Relaxed structures from a DFT study of cyclo[C(O)CCCHCHCH] adsorbed on Ir(100)

They can include metastable forms and reference structures, such as a clean host or a free molecule. Learned potentials proposed many of the starting structures, and made any amorphous part.

A slab (C6H3Ir80O), relaxed in rev-vdW-DF2 with the first 48 atoms held:
90
Lattice="10.9144 0 0 0 10.9144 0 0 0 25" pbc="T T F"
Ir 0 0 6
Ir 2.729 0 6
Ir 5.457 0 6
Ir 8.186 0 6
Ir 0 2.729 6
Ir 2.729 2.729 6
Ir 5.457 2.729 6
Ir 8.186 2.729 6
Ir 0 5.457 6
Ir 2.729 5.457 6
Ir 5.457 5.457 6
Ir 8.186 5.457 6
Ir 0 8.186 6
Ir 2.729 8.186 6
Ir 5.457 8.186 6
Ir 8.186 8.186 6
Ir 1.364 1.364 7.929
Ir 4.093 1.364 7.929
Ir 6.822 1.364 7.929
Ir 9.55 1.364 7.929
Ir 1.364 4.093 7.929
Ir 4.093 4.093 7.929
Ir 6.822 4.093 7.929
Ir 9.55 4.093 7.929
Ir 1.364 6.822 7.929
Ir 4.093 6.822 7.929
Ir 6.822 6.822 7.929
Ir 9.55 6.822 7.929
Ir 1.364 9.55 7.929
Ir 4.093 9.55 7.929
Ir 6.822 9.55 7.929
Ir 9.55 9.55 7.929
Ir 0 0 9.859
Ir 2.729 0 9.859
Ir 5.457 0 9.859
Ir 8.186 0 9.859
Ir 0 2.729 9.859
Ir 2.729 2.729 9.859
Ir 5.457 2.729 9.859
Ir 8.186 2.729 9.859
Ir 0 5.457 9.859
Ir 2.729 5.457 9.859
Ir 5.457 5.457 9.859
Ir 8.186 5.457 9.859
Ir 0 8.186 9.859
Ir 2.729 8.186 9.859
Ir 5.457 8.186 9.859
Ir 8.186 8.186 9.859
Ir 1.353 1.371 11.8
Ir 4.091 1.372 11.819
Ir 6.818 1.375 11.817
Ir 9.542 1.366 11.808
Ir 1.364 4.111 11.808
Ir 4.101 4.086 11.847
Ir 9.535 4.097 11.814
Ir 1.373 6.844 11.84
Ir 4.084 6.827 11.834
Ir 6.82 6.804 11.81
Ir 9.559 6.818 11.816
Ir 1.368 9.543 11.821
Ir 4.098 9.541 11.807
Ir 6.842 9.531 11.784
Ir 9.558 9.543 11.809
Ir 6.79 4.06 11.868
Ir 10.887 0.006 13.626
Ir 8.203 2.719 13.649
Ir 10.898 2.737 13.631
Ir 2.669 2.761 13.621
Ir 0 5.46 13.64
Ir 8.187 5.458 13.64
Ir 5.505 8.158 13.626
Ir 8.199 8.179 13.632
Ir 10.913 8.191 13.648
Ir 5.523 10.854 13.626
Ir 8.183 10.905 13.622
Ir 2.625 0.07 13.677
Ir 2.724 5.476 13.653
Ir 5.457 5.464 13.656
Ir 5.439 2.672 13.783
Ir 2.792 8.258 13.77
C 4.175 10.757 15.118
C 3.284 9.624 15.35
O 4.878 2.088 15.715
C 4.293 0.954 16.054
C 2.701 9.542 16.636
H 2.015 8.729 16.879
C 3.737 0.763 17.329
C 2.983 10.525 17.592
H 3.841 1.547 18.08
H 2.523 10.429 18.578

A slab (C6H3Ir80O), relaxed in rev-vdW-DF2 with the first 48 atoms held:
90
Lattice="10.9144 0 0 0 10.9144 0 0 0 25" pbc="T T F"
Ir 0 0 6
Ir 2.729 0 6
Ir 5.457 0 6
Ir 8.186 0 6
Ir 0 2.729 6
Ir 2.729 2.729 6
Ir 5.457 2.729 6
Ir 8.186 2.729 6
Ir 0 5.457 6
Ir 2.729 5.457 6
Ir 5.457 5.457 6
Ir 8.186 5.457 6
Ir 0 8.186 6
Ir 2.729 8.186 6
Ir 5.457 8.186 6
Ir 8.186 8.186 6
Ir 1.364 1.364 7.929
Ir 4.093 1.364 7.929
Ir 6.822 1.364 7.929
Ir 9.55 1.364 7.929
Ir 1.364 4.093 7.929
Ir 4.093 4.093 7.929
Ir 6.822 4.093 7.929
Ir 9.55 4.093 7.929
Ir 1.364 6.822 7.929
Ir 4.093 6.822 7.929
Ir 6.822 6.822 7.929
Ir 9.55 6.822 7.929
Ir 1.364 9.55 7.929
Ir 4.093 9.55 7.929
Ir 6.822 9.55 7.929
Ir 9.55 9.55 7.929
Ir 0 0 9.859
Ir 2.729 0 9.859
Ir 5.457 0 9.859
Ir 8.186 0 9.859
Ir 0 2.729 9.859
Ir 2.729 2.729 9.859
Ir 5.457 2.729 9.859
Ir 8.186 2.729 9.859
Ir 0 5.457 9.859
Ir 2.729 5.457 9.859
Ir 5.457 5.457 9.859
Ir 8.186 5.457 9.859
Ir 0 8.186 9.859
Ir 2.729 8.186 9.859
Ir 5.457 8.186 9.859
Ir 8.186 8.186 9.859
Ir 1.354 1.38 11.815
Ir 4.101 1.365 11.814
Ir 6.818 1.371 11.841
Ir 1.345 4.11 11.781
Ir 4.099 4.089 11.809
Ir 6.813 4.085 11.825
Ir 9.538 4.089 11.804
Ir 1.361 6.817 11.801
Ir 4.103 6.807 11.815
Ir 6.82 6.813 11.819
Ir 9.543 6.833 11.808
Ir 1.36 9.54 11.798
Ir 4.111 9.538 11.802
Ir 6.82 9.559 11.832
Ir 9.565 1.348 11.854
Ir 9.58 9.578 11.869
Ir 8.184 2.738 13.647
Ir 10.897 2.782 13.633
Ir 5.455 5.436 13.643
Ir 2.721 5.453 13.623
Ir 8.188 5.455 13.637
Ir 10.906 5.467 13.628
Ir 0.008 8.163 13.646
Ir 2.726 8.151 13.62
Ir 5.46 8.158 13.637
Ir 8.189 8.18 13.641
Ir 2.739 10.802 13.609
Ir 8.18 -0.001 13.661
Ir 2.678 2.822 13.678
Ir 0.045 0.03 13.766
Ir 5.421 2.719 13.759
Ir 5.482 10.841 13.764
C 3.118 1.439 15.049
C 4.574 1.424 15.146
O 0.937 0.413 15.665
C 2.28 0.425 15.709
C 5.204 0.451 15.993
H 6.237 0.583 16.319
C 2.983 10.455 16.628
C 4.349 10.475 16.751
H 2.375 9.758 17.207
H 4.828 9.782 17.445

A slab (C6H3Ir80O), relaxed in rev-vdW-DF2 with the first 48 atoms held:
90
Lattice="10.9144 0 0 0 10.9144 0 0 0 25" pbc="T T F"
Ir 0 0 6
Ir 2.729 0 6
Ir 5.457 0 6
Ir 8.186 0 6
Ir 0 2.729 6
Ir 2.729 2.729 6
Ir 5.457 2.729 6
Ir 8.186 2.729 6
Ir 0 5.457 6
Ir 2.729 5.457 6
Ir 5.457 5.457 6
Ir 8.186 5.457 6
Ir 0 8.186 6
Ir 2.729 8.186 6
Ir 5.457 8.186 6
Ir 8.186 8.186 6
Ir 1.364 1.364 7.929
Ir 4.093 1.364 7.929
Ir 6.822 1.364 7.929
Ir 9.55 1.364 7.929
Ir 1.364 4.093 7.929
Ir 4.093 4.093 7.929
Ir 6.822 4.093 7.929
Ir 9.55 4.093 7.929
Ir 1.364 6.822 7.929
Ir 4.093 6.822 7.929
Ir 6.822 6.822 7.929
Ir 9.55 6.822 7.929
Ir 1.364 9.55 7.929
Ir 4.093 9.55 7.929
Ir 6.822 9.55 7.929
Ir 9.55 9.55 7.929
Ir 0 0 9.859
Ir 2.729 0 9.859
Ir 5.457 0 9.859
Ir 8.186 0 9.859
Ir 0 2.729 9.859
Ir 2.729 2.729 9.859
Ir 5.457 2.729 9.859
Ir 8.186 2.729 9.859
Ir 0 5.457 9.859
Ir 2.729 5.457 9.859
Ir 5.457 5.457 9.859
Ir 8.186 5.457 9.859
Ir 0 8.186 9.859
Ir 2.729 8.186 9.859
Ir 5.457 8.186 9.859
Ir 8.186 8.186 9.859
Ir 1.382 1.352 11.82
Ir 6.806 1.357 11.839
Ir 9.559 1.365 11.81
Ir 1.369 4.079 11.801
Ir 4.109 4.105 11.847
Ir 9.541 4.084 11.804
Ir 1.354 6.802 11.778
Ir 4.087 6.819 11.828
Ir 6.827 6.821 11.801
Ir 9.552 6.812 11.792
Ir 1.367 9.552 11.797
Ir 4.097 9.552 11.818
Ir 6.846 9.572 11.795
Ir 9.563 9.561 11.802
Ir 4.099 1.344 11.858
Ir 6.79 4.121 11.864
Ir 8.243 0.01 13.632
Ir 0.004 2.729 13.631
Ir 2.718 2.727 13.649
Ir 8.193 2.735 13.64
Ir 2.676 5.434 13.633
Ir 10.904 5.446 13.623
Ir 8.207 5.459 13.64
Ir 8.249 8.179 13.613
Ir 10.911 8.177 13.614
Ir 0.024 10.911 13.633
Ir 5.457 2.732 13.667
Ir 2.593 8.132 13.686
Ir 5.577 8.213 13.658
Ir 5.426 5.489 13.77
Ir 2.696 10.877 13.765
Ir 5.571 0.042 13.888
C 3.934 8.575 15.083
C 3.915 10.04 15.172
C 5.012 7.733 15.636
O 5.015 6.404 15.714
C 6.228 8.533 15.806
C 4.945 10.728 15.921
C 6.179 9.996 15.98
H 7.128 8.014 16.15
H 4.797 0.763 16.437
H 7.052 10.465 16.442

A slab (C6H3Ir80O), relaxed in rev-vdW-DF2 with the first 48 atoms held:
90
Lattice="10.9144 0 0 0 10.9144 0 0 0 25" pbc="T T F"
Ir 0 0 6
Ir 2.729 0 6
Ir 5.457 0 6
Ir 8.186 0 6
Ir 0 2.729 6
Ir 2.729 2.729 6
Ir 5.457 2.729 6
Ir 8.186 2.729 6
Ir 0 5.457 6
Ir 2.729 5.457 6
Ir 5.457 5.457 6
Ir 8.186 5.457 6
Ir 0 8.186 6
Ir 2.729 8.186 6
Ir 5.457 8.186 6
Ir 8.186 8.186 6
Ir 1.364 1.364 7.929
Ir 4.093 1.364 7.929
Ir 6.822 1.364 7.929
Ir 9.55 1.364 7.929
Ir 1.364 4.093 7.929
Ir 4.093 4.093 7.929
Ir 6.822 4.093 7.929
Ir 9.55 4.093 7.929
Ir 1.364 6.822 7.929
Ir 4.093 6.822 7.929
Ir 6.822 6.822 7.929
Ir 9.55 6.822 7.929
Ir 1.364 9.55 7.929
Ir 4.093 9.55 7.929
Ir 6.822 9.55 7.929
Ir 9.55 9.55 7.929
Ir 0 0 9.859
Ir 2.729 0 9.859
Ir 5.457 0 9.859
Ir 8.186 0 9.859
Ir 0 2.729 9.859
Ir 2.729 2.729 9.859
Ir 5.457 2.729 9.859
Ir 8.186 2.729 9.859
Ir 0 5.457 9.859
Ir 2.729 5.457 9.859
Ir 5.457 5.457 9.859
Ir 8.186 5.457 9.859
Ir 0 8.186 9.859
Ir 2.729 8.186 9.859
Ir 5.457 8.186 9.859
Ir 8.186 8.186 9.859
Ir 1.359 1.384 11.807
Ir 4.093 1.37 11.817
Ir 6.812 1.372 11.814
Ir 9.542 1.368 11.803
Ir 1.386 4.091 11.846
Ir 4.093 4.098 11.84
Ir 6.798 4.07 11.848
Ir 9.549 4.097 11.812
Ir 1.374 6.834 11.84
Ir 4.087 6.832 11.835
Ir 6.822 6.812 11.809
Ir 9.56 6.817 11.815
Ir 1.361 9.536 11.806
Ir 4.104 9.542 11.812
Ir 6.838 9.538 11.789
Ir 9.55 9.542 11.808
Ir 2.582 0.025 13.628
Ir 10.873 0.003 13.62
Ir 8.203 2.724 13.641
Ir 10.888 2.732 13.642
Ir 5.464 5.46 13.645
Ir 8.19 5.46 13.639
Ir 10.913 5.463 13.644
Ir 5.509 8.165 13.634
Ir 8.198 8.18 13.632
Ir 10.91 8.19 13.646
Ir 8.182 10.906 13.624
Ir 2.68 2.745 13.699
Ir 5.507 2.695 13.725
Ir 2.732 5.484 13.661
Ir 5.525 10.872 13.659
Ir 2.797 8.248 13.773
C 4.082 10.791 15.081
O 4.141 2.303 15.38
C 3.308 9.578 15.354
C 3.865 1.065 15.886
C 2.714 9.487 16.637
H 2.166 8.588 16.924
C 3.281 0.918 17.139
C 2.766 10.574 17.509
H 3.153 1.788 17.783
H 2.286 10.481 18.485

A slab (C6H3Ir80O), relaxed in rev-vdW-DF2 with the first 48 atoms held:
90
Lattice="10.9144 0 0 0 10.9144 0 0 0 25" pbc="T T F"
Ir 0 0 6
Ir 2.729 0 6
Ir 5.457 0 6
Ir 8.186 0 6
Ir 0 2.729 6
Ir 2.729 2.729 6
Ir 5.457 2.729 6
Ir 8.186 2.729 6
Ir 0 5.457 6
Ir 2.729 5.457 6
Ir 5.457 5.457 6
Ir 8.186 5.457 6
Ir 0 8.186 6
Ir 2.729 8.186 6
Ir 5.457 8.186 6
Ir 8.186 8.186 6
Ir 1.364 1.364 7.929
Ir 4.093 1.364 7.929
Ir 6.822 1.364 7.929
Ir 9.55 1.364 7.929
Ir 1.364 4.093 7.929
Ir 4.093 4.093 7.929
Ir 6.822 4.093 7.929
Ir 9.55 4.093 7.929
Ir 1.364 6.822 7.929
Ir 4.093 6.822 7.929
Ir 6.822 6.822 7.929
Ir 9.55 6.822 7.929
Ir 1.364 9.55 7.929
Ir 4.093 9.55 7.929
Ir 6.822 9.55 7.929
Ir 9.55 9.55 7.929
Ir 0 0 9.859
Ir 2.729 0 9.859
Ir 5.457 0 9.859
Ir 8.186 0 9.859
Ir 0 2.729 9.859
Ir 2.729 2.729 9.859
Ir 5.457 2.729 9.859
Ir 8.186 2.729 9.859
Ir 0 5.457 9.859
Ir 2.729 5.457 9.859
Ir 5.457 5.457 9.859
Ir 8.186 5.457 9.859
Ir 0 8.186 9.859
Ir 2.729 8.186 9.859
Ir 5.457 8.186 9.859
Ir 8.186 8.186 9.859
Ir 1.354 1.369 11.798
Ir 4.109 1.374 11.815
Ir 6.839 1.383 11.781
Ir 9.546 1.367 11.801
Ir 6.818 4.105 11.804
Ir 9.561 4.1 11.808
Ir 1.374 6.823 11.831
Ir 4.099 6.826 11.841
Ir 6.813 6.83 11.825
Ir 9.541 6.823 11.819
Ir 1.353 9.533 11.802
Ir 4.093 9.542 11.815
Ir 6.818 9.545 11.809
Ir 9.536 9.54 11.815
Ir 1.392 4.063 11.869
Ir 4.077 4.078 11.854
Ir 8.181 0.008 13.623
Ir 10.88 0.003 13.62
Ir 5.511 2.747 13.633
Ir 8.196 2.737 13.628
Ir 10.892 2.721 13.646
Ir 5.467 5.459 13.647
Ir 8.183 5.455 13.637
Ir 10.909 5.454 13.641
Ir 8.164 8.188 13.643
Ir 10.887 8.183 13.638
Ir 2.616 10.904 13.61
Ir 5.552 0.052 13.677
Ir 2.728 5.463 13.661
Ir 2.759 2.684 13.766
Ir 2.656 8.161 13.764
Ir 5.448 8.222 13.759
C 4.169 10.525 15.048
C 4.153 9.069 15.146
C 3.158 0.45 15.711
O 3.143 1.793 15.665
C 3.184 8.441 15.997
H 3.313 7.406 16.321
C 2.276 10.662 16.635
C 2.296 9.297 16.758
H 1.585 0.357 17.22
H 1.606 8.817 17.456
